Task: estimate the transition-state theory on rev-vdW-DF2//r²SCAN+rVV10 result for trimethoxy(phenyl)silane adsorbed on non-crystalline SiO₂ with 4.1 surface OH groups per square nanometer (10 Pa gas pressure, 1.45 nm² cell) (remark: not checked against measurements; one patch of a glass that a learned potential made; the slab has a lower form).
Answer: log10 of the equilibrium fractional coverage by the intact molecule at 250 °C, ignoring reactions -3.6

Task: estimate the PBEsol result for polar orthorhombic (Pca21) ZrO2 with uncompensated vacancies on 1.56% of the O sites ((001) film at +2% biaxial strain, Zr32O63 cell, single domain, axis 1 the long one and 3 along the polarization as counted from fluorite) (remark: not checked against measurements).
Answer: second-order elastic constant C44 77 GPa, second-order elastic constant C55 69 GPa and second-order elastic constant C66 100 GPa

Q: What does rev-vdW-DF2 give for gaseous CuC12H30N5Si2, the monomer of Cu2(C12H30N5Si2)2 (C12H30N5Si2 has SMILES CN(C)C(=N[Si](C)(C)C)N=C([N-][Si](C)(C)C)N(C)C) (from the crystal with space group C2/c, 2 formula units per primitive cell)?
A: The molecular dipole moment is 1.85 D.

Task: estimate the transition-state theory on rev-vdW-DF2//r²SCAN+rVV10 result for the reaction Hf(NEtMe)4 → Hf(NEtMe)3* + NEtMe* (Hf(NEtMe)4 = tetrakis(ethylmethylamido)hafnium) at a full inhibitor layer of acetic acid (bound by AcOH → C2H3O2* + ½ H2; 6.7 per nm²), less one molecule per cell, on clean Cu(111) (10 Pa gas pressure, 1.48 nm² cell) (remark: not checked against measurements; the inhibitors move aside, over an unknown barrier; with estimated vibrations).
Answer: log10 of the rate constant from the adsorbed state in s⁻¹ at 250 °C -3.3

Task: estimate the B3LYP-D4/C-PCM result for the second transition state in the aqueous cleavage of the Si-N bond of Si(NHSiH3)3-NH2 (a cluster model of silicon nitride) by water (helped by H2PO4⁻) (3 further explicit waters, etchant at 1 mol/L, associative path; at this point: Si-N breaks).
Answer: d(Si–N) for the bond to the leaving group 2.545 angstrom and absolute value of the imaginary frequency 104 cm-1

Task: estimate the PBEsol result for Mn migration by the interstitial mechanism in bixbyite In2O3 (Ia-3) (path: the lowest for long-range travel, charge +3) (remark: depends on the cell's size; a rival form or path lies close; not checked against measurements).
Answer: activation volume for migration (positive when the barrier increases with pressure) 5.3 Å³

Task: estimate the detailed balance with unit sticking on r²SCAN+rVV10//rev-vdW-DF2 result for the CH₃CH₂CH₂CH₃ adsorbate on the Si termination of TiSi(210) (axis convention b < c < a) (remark: the same calculation in rev-vdW-DF2 missed its lab check on binding energies).
Answer: log10(k_des/s⁻¹) at 200 °C 10.8, log10(k_des/s⁻¹) at 300 °C 11.6 and log10(k_des/s⁻¹) at 400 °C 12.2

Q: What does r²SCAN with HSE06 band edges give for Sr substituting for Si (Sr_Si) in α-Si₃N₄ (P31c, #159) (6c site, 4 N neighbors, mean distance 1.74 Å, chemical potentials giving the lowest formation energy: Δμ(Sr) = -2.25 eV, Δμ(Si) = -1.6 eV (elemental references)) (remark: not converged with the cell's size; not checked against measurements)?
A: The formation energy (charge 0, Fermi level at VBM) is 5.57 eV and the formation energy (charge -2, Fermi level at VBM) is 10.96 eV.

Q: What does r²SCAN + a Boltzmann size-effect model give for L12 Zr₃Al (monocrystalline with (111) top facet, current flow in the plane of that facet and normal to [101̄], zero surface specularity) (remark: not checked against measurements; its bulk resistivity comes from a calculation that missed its lab check)?
A: The electrical resistivity as a 5 nm thin film at 295 K is 47.8 μΩ·cm, the electrical resistivity as a 10 nm thin film at 295 K is 41.8 μΩ·cm and the electrical resistivity as a 20 nm thin film at 295 K is 38.7 μΩ·cm.

Task: estimate the HSE06 result for O vacancy near the amorphous Al₂O₃/amorphous InGaZnO₄ interface (interface 1, depth 2.0 Å into a-Al₂O₃, CN(Al) = 2, CN(In) = 1) (remark: one site in one model; one charge is only metastable; a lower structure may be missing; this method missed its lab check).
Answer: defect level (+2/+1) above EV of a-InGaZnO₄ 3.46 eV, Ec − E(+2/+1), amorphous InGaZnO₄ -0.84 eV, defect level (+2/+1) above EV of a-Al₂O₃ 3.15 eV, Ec − E(+2/+1), amorphous Al₂O₃ 2.29 eV, defect level (+2/0) above EV of a-InGaZnO₄ 2.92 eV and Ec − E(+2/0), amorphous InGaZnO₄ -0.29 eV

Task: estimate the DD-PBE0 on HSE06 geometries result for N on O's site next to N on O's site in wurtzite ZnO (P63mc) (charge +1, spin 1/2, about C1 symmetry, nucleus: Zn with 3 O at 1.92 to 1.93 Å and 1 N at 2.16 Å, 2.16 Å from the atom with the most spin) (remark: this charge is never the stable one).
Answer: quadrupole coupling constant of ⁶⁷Zn 43.2 MHz and net unpaired spin inside the atomic Voronoi polyhedron 0.017 electrons

Task: estimate the PBEsol result for Gd,Ge-codoped t-Hf₀.₅Zr₀.₅O₂ (P42/nmc) with 12.5% Gd and 6.25% Ge on the cation sublattice and 3.12% of O sites vacant for charge compensation (zero external stress, random alloy modelled by one Hf₁₃Zr₁₃Gd₄Ge₂O₆₂ SQS) (remark: not checked against measurements).
Answer: ⟨ε∞⟩ 5.20

Q: What does r²SCAN+rVV10 give for the reaction [CH3O]* + RuCp2 → C5H5* + [CH3O]Ru(C5H5)* (RuCp2 = bis(cyclopentadienyl)ruthenium) at a full inhibitor layer of trimethoxy(propyl)silane (bound by Si(nPr)(OMe)3 → SiC5H13O2* + CH3O*; 1.7 per nm²), less one molecule per cell, on bare TiN(100) (1.78 nm² cell) (remark: not checked against measurements)?
A: The E(adsorbed products) − E(separated reactants) is 0.69 eV and the ΔE_rxn (separated reactants → separated products) is 2.66 eV.

Q: What does ωB97X-D3(BJ) give for gaseous IrMe⁻ (doublet, anion of: methyliridium)?
A: The r(Ir-C) is 1.991 angstrom.

Task: estimate the ωB97M-V//ωB97X-D3(BJ) result for the gas-phase ion-pair formation e⁻ + TiHCl → TiH⁺ + Cl⁻ + e⁻ (remark: not checked against measurements).
Answer: thermochemical reaction threshold ΔE(0 K) 7.82 eV

Task: estimate the harmonic transition-state theory on RPBE//rev-vdW-DF2 result for the H-transfer step from adsorbed CH₂CCHCH to the Rh(111) surface, CH₂CCHCH* → CHCHCCH* + H*.
Answer: base-10 logarithm of the forward reaction rate constant in s⁻¹ at 200 °C 7.8, base-10 logarithm of the forward reaction rate constant in s⁻¹ at 300 °C 8.7, base-10 logarithm of the forward reaction rate constant in s⁻¹ at 400 °C 9.3 and log10 of the reverse reaction rate per site in s⁻¹ at unit coverages and 300 °C 7.8

Task: estimate the B2GP-PLYP-D3(BJ)//ωB97X-D3(BJ) result for the gas-phase dissociation InI3 → InI2 + I (remark: not checked against measurements).
Answer: bond dissociation energy at 0 K 2.56 eV

Task: estimate the r²SCAN+rVV10 result for Mo-site Si in free-standing MoSi₂N₄ single layer (remark: such values missed their lab check).
Answer: (2−/−) double acceptor level above the valence band 1.70 eV, (2−/−) double acceptor level below the conduction band 0.21 eV and CTL (-1/-2) w.r.t. vacuum -3.78 eV

Task: estimate the PBE0-D3(BJ) result for the gas-phase reaction Ca(Me-amd)2 → Ca(Me-amd) + Me-amd (Me-amd: N,N'-dimethylacetamidinato).
Answer: min. d(Ca-N) to the dissociating ligand, reactant structure 2.320 angstrom, longest Ca-N bond length to the leaving ligand in the reactant 2.323 angstrom, overall Wiberg-Mayer bond order between the leaving ligand and the rest of the complex 0.38, Bader charge of the leaving ligand in the reactant -0.80 e and electronic dissociation energy with fragments kept at their geometries in the reactant 435 kJ/mol

Q: What does r²SCAN+rVV10 give for a 5-layer stack of WSe2 in AbA BaB AcA CaC AcA stacking (sites lettered from the bottom, anions in capitals)?
A: The lattice parameter fixed to that of the isolated monolayer is 3.303 angstrom.

Task: estimate the PBEsol on r²SCAN geometries result for solute Ru atoms in Nb₄N₃ (I4/mmm, #139) (chemical-potential range limited by precipitation of the pure elements or by vacancies forming spontaneously, without other compounds as competing phases) (remark: the same calculation in r2SCAN missed its lab check).
Answer: equilibrium Ea for Nb-vacancy-assisted diffusion from the ground-state site, Nb-rich 5.30 eV and equilibrium activation energy for diffusion by the Nb vacancy mechanism, relative to its most stable site (N-rich limit) 3.26 eV

Q: What does r²SCAN+rVV10//rev-vdW-DF2 give for the surface dissociation step AlHCl* + * → AlH* + Cl* on Al/Ni-terminated NiAl(110) (remark: the same calculation in rev-vdW-DF2 missed its lab check; the saddle has no imaginary mode on a rigid slab)?
A: The energy barrier for the surface reaction from the adsorbed initial state is 0.70 eV.

Q: What does ωB97M-V//ωB97X-D3(BJ) give for the gas-phase dissociation SiCl2(NMe2)⁻ → SiCl2⁻ + NMe2 (remark: not checked against measurements)?
A: The ΔE of dissociation at 0 K is 3.42 eV.

Q: What does rev-vdW-DF2//r²SCAN+rVV10 give for the reaction HfH3* + F* + H2(g) → HfH4* + HF(g) at a top Hf atom (originally bonded to 6 F) on HfF₄(100) facet (simulation cell with a 1.52 nm² cross-section parallel to the surface) (remark: not checked against measurements)?
A: The reaction energy of the ligand uptake step is 2.00 eV.

Task: estimate the optB88-vdW//rev-vdW-DF2 result for Hf(NH)I₄ on Hf/N-terminated HfN(100) (remark: the same calculation in rev-vdW-DF2 missed its lab check; the program warned about an electronic state).
Answer: formation energy w.r.t. Hf(s) + HI(g) + NH₃(g) + H₂(g) -11.31 eV

Q: What does HSE06 give for an interstitial Zn atom (Znᵢ) in alpha-Al₂O₃ (at the lowest point of the migration energy curve) (remark: a rival form or path lies close; not checked against measurements)?
A: The P_min (q = +2, EF at VBM), lowest principal value of the elastic dipole tensor Pij (P > 0 for expansion) is 9.3 eV, the middle principal elastic dipole moment at charge +2, Fermi level at VBM (sign convention: positive expands the crystal) is 9.3 eV and the highest elastic dipole principal value for the defect with charge +2, Fermi level at the top of the valence band (expansion positive) is 40.5 eV.

Q: What does LAK on r²SCAN geometries give for a Ga atom (neighbours O at 1.82, 1.84 and 1.93 Å; H at 1.60 Å; nearest metal Ga at 2.71 Å; 1.6 Å from the defect) at an O vacancy holding one H (charge 0; as H on metal; the missing O was bonded to 3 Ga; nearest metals Ga at 1.6 Å, Ga at 2.1 Å, Ga at 2.1 Å, Zn at 3.4 Å and Ga at 3.5 Å) in amorphous Ga-Zn oxide (Ga:Zn = 2:1) (remark: not checked against measurements; a learned potential made the glass; the isotropic part lacks core polarization; this form is never the stable one in HSE06)?
A: The isotropic ⁶⁹Ga hyperfine interaction A_iso is 749 MHz, the ⁶⁹Ga principal hyperfine coupling (smallest in magnitude) is 720 MHz, the ⁶⁹Ga hyperfine tensor eigenvalue of second-largest magnitude is 722 MHz and the principal ⁶⁹Ga HFCC (largest in magnitude) is 804 MHz.

Task: estimate the scalar-relativistic LDA result for an isolated pair of neutral Nb and Re atoms (lowest electronic state found, relative to the separate atoms) (remark: not checked against measurements; lacks spin-orbit coupling, which matters here).
Answer: pair potential V(r) at r = 1.8 Å -6.462 eV and pair potential V(r) at r = 2 Å -7.391 eV

Task: estimate the r²SCAN+rVV10 result for an isolated Rh atom on suspended defect-free graphene, strained 2% biaxially in tension (at the transition state for crossing the sheet).
Answer: out-of-plane distance from the centre plane of the sheet 0.14 angstrom, net atomic charge of Rh from Bader analysis 0.48 e, Hirshfeld magnetic moment of Rh 0.09 μB, total spin magnetic moment 1 μB, shortest rhodium–carbon distance 1.78 angstrom and structural deformation energy of the sheet 12.57 eV

Task: estimate the PBEsol on HSE06 geometries result for interstitial Mn in diamond cubic Si (Fd-3m) (charge 0, spin 3/2, about C3v symmetry, nucleus: Si with 4 Si at 2.35 to 2.36 Å, 4.5 Å from the atom with the most spin, mean of 6 alike).
Answer: net unpaired spin inside the atomic Voronoi polyhedron 0.002 electrons

Task: estimate the LAK on r²SCAN geometries result for a Ga atom (neighbours O at 1.86, 1.92, 1.92, 1.94 and 2.02 Å; nearest metal Ga at 2.82 Å; 4.04 Å from the defect) at interstitial H (charge 0; as H on metal; nearest metals Ga at 2.0 Å, Ga at 2.4 Å, Ga at 2.9 Å, Ga at 3.0 Å and Ga at 3.0 Å) in amorphous gallium zinc oxide with an atomic Ga:Zn ratio of 5:1 (remark: a learned potential made the glass; the isotropic part lacks core polarization; this form is never the stable one in HSE06).
Answer: isotropic ⁶⁹Ga hyperfine interaction A_iso 20.6 MHz, ⁶⁹Ga principal hyperfine coupling (smallest in magnitude) 18.2 MHz, ⁶⁹Ga hyperfine tensor eigenvalue of second-largest magnitude 18.6 MHz and principal ⁶⁹Ga HFCC (largest in magnitude) 25.1 MHz

Q: What does scalar-relativistic ωB97M-V give for an isolated pair of neutral V and Ir atoms (lowest electronic state found, classical scattering by the repulsive part of the potential, by centre-of-mass energy) (remark: not checked against measurements)?
A: The transport cross section at 100 eV is 3.97 Å², the transport cross section at 300 eV is 2.64 Å², the transport cross section at 1000 eV is 1.54 Å² and the transport cross section at 3000 eV is 0.839 Å².